BaSrTiSnO6 (space group Pmmm) was studied in TPSS (remark: doubtful: it includes the strain energy of another functional's geometry), where its E_f equals -2.74 eV per atom.

ZrSnS2Se2 (space group Cm) was studied in PET-MAD-S 1.6 (machine-learned potential) (remark: doubtful: it includes the strain energy of another functional's geometry), where its E_f equals -1.04 eV per atom.

Within PBE+D3(BJ), Cd6Te3SSe2 (space group Cm, no. 8) is found to have an E_f of -0.46 eV per atom.

Hf2V2CN3 (space group C2/m) was studied in r²SCAN (remark: doubtful: it includes the strain energy of another functional's geometry), where its E_f equals -1.30 eV per atom.

Within PBEsol+D3(BJ), SrCaTe2 (space group P4/mmm, no. 123) is found to have an E_f of -1.80 eV per atom.

TiSnSSe3 (space group Cm, no. 8) was studied in PBE+D3(BJ), where its E_f equals -0.74 eV per atom.

TiSiC2 (space group P63mc) was studied in optB88-vdW (remark: doubtful: it includes the strain energy of another functional's geometry), where its E_f equals -0.20 eV per atom.

Within WC, Bi4TeSe (space group P-3m1) (remark: doubtful: it includes the strain energy of another functional's geometry) is found to have an E_f of -0.12 eV per atom.

Within revPBE, HfZrGe2O8 (space group I-4m2, no. 119) (remark: doubtful: it includes the strain energy of another functional's geometry) is found to have an E_f of -2.34 eV per atom.

Experimentally, Ga2O3 (C2/m) has a formation enthalpy of -1079.5 kJ/mol. Within RPBE, monoclinic gallium oxide (remark: doubtful: it includes the strain energy of another functional's geometry) is found to have an E_f of -1.61 eV per atom.

TiHfCN (space group P4/mmm, no. 123) was studied in PET-MAD-S 1.6 (machine-learned potential), where its E_f equals -1.55 eV per atom.

Mg2ZnCd3O6 (space group Cm) was studied in PBEsol, where its E_f equals -1.59 eV per atom.

CrMo5Si2 (space group P-4m2, no. 115) was studied in r²SCAN (remark: doubtful: it includes the strain energy of another functional's geometry), where its E_f equals -0.25 eV per atom.

Ni2GeSi (space group Pmn21) was studied in PET-OMat-S (machine-learned potential), where its E_f equals -0.38 eV per atom.

Within MACE-MPA-0+D3(BJ) (machine-learned potential), Be3ZnSTeSe2 (space group Cm, no. 8) is found to have an E_f of -0.64 eV per atom.

Ga2AsSb (space group P3m1, no. 156) was studied in vdW-DF2 (remark: doubtful: it includes the strain energy of another functional's geometry), where its E_f equals -0.16 eV per atom.